First-principles data

With r2SCAN on HSE06 geometries, we obtain for a substitutional Au dopant in cubic diamond (carbon) (charge +1, spin 1, about C3v symmetry, nucleus: C with 4 C at 1.51 to 1.56 Å and 1 Au at 2.52 Å, 2.52 Å from the atom with the most spin, mean of 3 alike) (remark: in a test radical the isotropic part was over 25% off the all-electron value) an isotropic ¹³C hyperfine coupling a of -6.87 MHz and an axial ¹³C hyperfine coupling b (A∥ = a + 2b) of 0.53 MHz.
Calculations on the Cl-Ga pair (Cl_C–Ga_Si) in 4H-silicon carbide (space group P6_3mc, no. 186) (4H polytype, charge -1, spin 1/2, on the hexagonal site of C and the hexagonal site of Si, about C1 symmetry, nucleus: C with 4 Si at 1.87 to 1.90 Å, 4.38 Å from the atom with the most spin) with HSE06 yield an isotropic ¹³C hyperfine coupling a of 23.5 MHz, an axial ¹³C hyperfine coupling b (A∥ = a + 2b) of 1.37 MHz, a net spin on the atom (in its Voronoi cell) of 0.015 electrons, a net s spin on the atom (in its PAW sphere) of 0.003 electrons and a net p spin on the atom (in its PAW sphere) of 0.007 electrons.